Computed values

A substitutional silver atom in diamond (C) (charge -1, spin 1, about C3v symmetry, nucleus: C with 3 C at 1.47 to 1.50 Å and 1 Ag at 1.90 Å, 1.9 Å from the atom with the most spin, mean of 3 alike) was studied in PBEsol on HSE06 geometries, where its carbon-13 contact hyperfine coupling equals 15.4 MHz, its b(¹³C) (where A∥ = a + 2b) equals 19.5 MHz and its Voronoi spin population of the atom equals 0.317 electrons.